DFT results

amorphous indium tin zinc oxide (In:Sn:Zn = 1:1:1 in atomic ratio) with interstitial hydrogen by r2SCAN (remark: a learned potential made the glass; not checked against measurements; the RPA puts such levels lower in energy) -> standard deviation over samples of the transition level (+1/-1, between each charge's most stable site, counting only the hydride at -1) 0.14 eV